| Formula | Case | Theory | Remark | Perpendicular electronic 2D polarizability α_2D/ε_0 (slope of potential step vs. external field) [Å] |
|---|---|---|---|---|
| 4-layer stack of H-MoTe2 in AbA BcB CaC AbA stacking | bottom-up stacking notation, uppercase anions, clamped-ion calculation in an external out-of-plane field D/ε0 (up is positive) | HSE06 on r2SCAN+rVV10 geometries | not checked against measurements | 25.01 |
| parallel-stacked bilayer WSi₂N₄ (AbBcBbA BcCaCcB) | bottom-up stacking notation, uppercase anions, clamped-ion calculation in an external out-of-plane field D/ε0 (up is positive) | HSE06 on r2SCAN+rVV10 geometries | not checked against measurements | 15.15 |
| van der Waals stack of 3 WSe₂ monolayers in AbA/BcB/AbA registry | bottom-up stacking notation, uppercase anions, clamped-ion calculation in an external out-of-plane field D/ε0 (up is positive) | r2SCAN+rVV10 | not checked against measurements | 16.66 |
| parallel-stacked MoSe₂-on-WSe₂ heterobilayer in the AbA BcB configuration | stacking written bottom first, anions in caps, coherently strained layers, applied E_z = D/ε_0 with +z up the layer normal, fixed geometry | rev-vdW-DF2 | not checked against measurements | 11.36 |
| van der Waals stack of 3 WS₂ monolayers in AbA/BcB/AbA registry | bottom-up stacking notation, uppercase anions, clamped-ion calculation in an external out-of-plane field D/ε0 (up is positive) | HSE06 on r2SCAN+rVV10 geometries | not checked against measurements | 15.12 |
| a parallel bilayer of GaSe in AbbA BccB stacking | sites lettered from the bottom, anions in capitals, in an applied vertical field D/ε0, positive upward, atoms held fixed | r2SCAN+rVV10 | not checked against measurements | 13.31 |
| R-type (parallel) bilayer GaS with the stacking sequence AbbA BccB | bottom-up stacking notation, uppercase anions, clamped-ion calculation in an external out-of-plane field D/ε0 (up is positive) | rev-vdW-DF2 | not checked against measurements | 12.77 |
| a 4-layer stack of MoSe2 in AbA BcB AbA BcB stacking | sites lettered from the bottom, anions in capitals, in an applied vertical field D/ε0, positive upward, atoms held fixed | LDA | not checked against measurements | 22.60 |
| van der Waals stack of 3 MoS₂ monolayers in an AbA–CaC–AbA arrangement | bottom-up stacking notation, uppercase anions, clamped-ion calculation in an external out-of-plane field D/ε0 (up is positive) | r2SCAN+rVV10 | not checked against measurements | 15.40 |
| two-layer PtSe₂ with antiparallel alignment and atomic planes ordered AbC AcB from bottom to top | bottom-up stacking notation, uppercase anions, clamped-ion calculation in an external out-of-plane field D/ε0 (up is positive) | LDA | not checked against measurements | 9.89 |
| vertical heterostructure of anti-aligned MoS₂ (bottom, AbA) and WS₂ (top, CbC) monolayers | stacking written bottom first, anions in caps, coherently strained layers, applied E_z = D/ε_0 with +z up the layer normal, fixed geometry | LDA | not checked against measurements | 10.36 |
| a bilayer of α-In2Se3 (fourfold side up) on α-In2Se3 (fourfold side down) in AbBcA BaCcB stacking | sites lettered from the bottom, anions in capitals, in an applied vertical field D/ε0, positive upward, atoms held fixed | HSE06 on r2SCAN+rVV10 geometries | not checked against measurements | 16.77 |